gaseous MgCp(OSiMe3), name: (cyclopentadienyl)(trimethylsiloxo)magnesium
functional: G0W0@ωB97X-D3(BJ)//ωB97X-D3(BJ)
remark: not checked against measurements
BE of occupied level 8 (levels counted from the highest, degeneracies grouped): 13.9 eV
BE of occupied level 9 (levels counted from the highest, degeneracies grouped): 14.0 eV
BE of occupied level 10 (levels counted from the highest, degeneracies grouped): 15.6 eV
BE of occupied level 11 (levels counted from the highest, degeneracies grouped): 17.8 eV
BE of occupied level 12 (levels counted from the highest, degeneracies grouped): 18.3 eV
BE of occupied level 13 (levels counted from the highest, degeneracies grouped): 21.6 eV

gaseous AlBr3(OMe2), name: tribromo(dimethyl ether)aluminium
functional: G0W0@ωB97X-D3(BJ)//ωB97X-D3(BJ)
remark: not checked against measurements
BE of occupied level 8 (levels counted from the highest, degeneracies grouped): 13.7 eV
BE of occupied level 9 (levels counted from the highest, degeneracies grouped): 15.3 eV
BE of occupied level 10 (levels counted from the highest, degeneracies grouped): 15.9 eV
BE of occupied level 11 (levels counted from the highest, degeneracies grouped): 18.1 eV
BE of occupied level 12 (levels counted from the highest, degeneracies grouped): 18.2 eV
BE of occupied level 13 (levels counted from the highest, degeneracies grouped): 18.9 eV

gaseous AlBr3(py), name: tribromo(pyridine)aluminium
functional: G0W0@ωB97X-D3(BJ)//ωB97X-D3(BJ)
remark: not checked against measurements
BE of occupied level 8 (levels counted from the highest, degeneracies grouped): 12.7 eV
BE of occupied level 9 (levels counted from the highest, degeneracies grouped): 14.1 eV
BE of occupied level 10 (levels counted from the highest, degeneracies grouped): 14.5 eV
BE of occupied level 11 (levels counted from the highest, degeneracies grouped): 15.4 eV
BE of occupied level 12 (levels counted from the highest, degeneracies grouped): 16.4 eV
BE of occupied level 13 (levels counted from the highest, degeneracies grouped): 17.5 eV

gaseous SnCl2(py), name: dichloro(pyridine)tin
functional: G0W0@ωB97X-D3(BJ)//ωB97X-D3(BJ)
remark: not checked against measurements
BE of occupied level 8 (levels counted from the highest, degeneracies grouped): 12.1 eV
BE of occupied level 9 (levels counted from the highest, degeneracies grouped): 14.1 eV
BE of occupied level 10 (levels counted from the highest, degeneracies grouped): 14.5 eV
BE of occupied level 11 (levels counted from the highest, degeneracies grouped): 14.9 eV
BE of occupied level 12 (levels counted from the highest, degeneracies grouped): 16.0 eV
BE of occupied level 13 (levels counted from the highest, degeneracies grouped): 16.0 eV

gaseous GaCl2(dmae), name: dichloro(2-dimethylaminoethoxo)gallium
functional: G0W0@ωB97X-D3(BJ)//ωB97X-D3(BJ)
remark: not checked against measurements
BE of occupied level 8 (levels counted from the highest, degeneracies grouped): 13.8 eV
BE of occupied level 9 (levels counted from the highest, degeneracies grouped): 14.5 eV
BE of occupied level 10 (levels counted from the highest, degeneracies grouped): 15.3 eV
BE of occupied level 11 (levels counted from the highest, degeneracies grouped): 15.4 eV
BE of occupied level 12 (levels counted from the highest, degeneracies grouped): 16.1 eV
BE of occupied level 13 (levels counted from the highest, degeneracies grouped): 17.1 eV

gaseous SeBr4, name: selenium tetrabromide
functional: G0W0@ωB97X-D3(BJ)//ωB97X-D3(BJ)
remark: not checked against measurements
BE of occupied level 8 (levels counted from the highest, degeneracies grouped): 21.7 eV
BE of occupied level 9 (levels counted from the highest, degeneracies grouped): 23.6 eV
BE of occupied level 10 (levels counted from the highest, degeneracies grouped): 25.5 eV
BE of occupied level 11 (levels counted from the highest, degeneracies grouped): 27.6 eV

gaseous ZnF(OH), name: fluoro(hydroxo)zinc
functional: G0W0@ωB97X-D3(BJ)//ωB97X-D3(BJ)
remark: not checked against measurements
BE of occupied level 8 (levels counted from the highest, degeneracies grouped): 30.5 eV
BE of occupied level 9 (levels counted from the highest, degeneracies grouped): 35.0 eV

gaseous SnCl2(SMe2), name: dichloro(dimethyl sulfide)tin
functional: G0W0@ωB97X-D3(BJ)//ωB97X-D3(BJ)
remark: not checked against measurements
BE of occupied level 8 (levels counted from the highest, degeneracies grouped): 15.2 eV
BE of occupied level 9 (levels counted from the highest, degeneracies grouped): 15.3 eV
BE of occupied level 10 (levels counted from the highest, degeneracies grouped): 15.6 eV
BE of occupied level 11 (levels counted from the highest, degeneracies grouped): 16.3 eV
BE of occupied level 12 (levels counted from the highest, degeneracies grouped): 16.4 eV
BE of occupied level 13 (levels counted from the highest, degeneracies grouped): 20.7 eV

gaseous AlMe3(CO), name: carbonyltrimethylaluminium
functional: G0W0@ωB97X-D3(BJ)//ωB97X-D3(BJ)
remark: not checked against measurements
BE of occupied level 8 (levels counted from the highest, degeneracies grouped): 21.5 eV
BE of occupied level 9 (levels counted from the highest, degeneracies grouped): 37.1 eV

gaseous ZnMe(OPh), name: methyl(phenoxo)zinc
functional: G0W0@ωB97X-D3(BJ)//ωB97X-D3(BJ)
remark: not checked against measurements
BE of occupied level 8 (levels counted from the highest, degeneracies grouped): 14.1 eV
BE of occupied level 9 (levels counted from the highest, degeneracies grouped): 14.2 eV
BE of occupied level 10 (levels counted from the highest, degeneracies grouped): 14.4 eV
BE of occupied level 11 (levels counted from the highest, degeneracies grouped): 15.3 eV
BE of occupied level 12 (levels counted from the highest, degeneracies grouped): 15.5 eV
BE of occupied level 13 (levels counted from the highest, degeneracies grouped): 16.6 eV

gaseous SnH2(NMe2)2, name: bis(dimethylamido)dihydridotin
functional: G0W0@ωB97X-D3(BJ)//ωB97X-D3(BJ)
remark: not checked against measurements
BE of occupied level 8 (levels counted from the highest, degeneracies grouped): 14.5 eV
BE of occupied level 9 (levels counted from the highest, degeneracies grouped): 15.0 eV
BE of occupied level 10 (levels counted from the highest, degeneracies grouped): 15.3 eV
BE of occupied level 11 (levels counted from the highest, degeneracies grouped): 15.6 eV
BE of occupied level 12 (levels counted from the highest, degeneracies grouped): 17.1 eV
BE of occupied level 13 (levels counted from the highest, degeneracies grouped): 19.8 eV

gaseous Ga(NCO), name: (isocyanato)gallium
functional: G0W0@ωB97X-D3(BJ)//ωB97X-D3(BJ)
remark: not checked against measurements
BE of occupied level 8 (levels counted from the highest, degeneracies grouped): 33.3 eV